Calculated properties

Compound	Symmetry	Functional	Result
Sc6BiSb	P-6m2	DFT-PBE	N(E) within ~0.2 eV of EF 1.384 states/eV per atom
SbB3O6	C2	SevenNet-l3i5 (machine-learned potential)	lowest optical phonon frequency at Γ (imaginary shown as negative) 117.9 cm⁻¹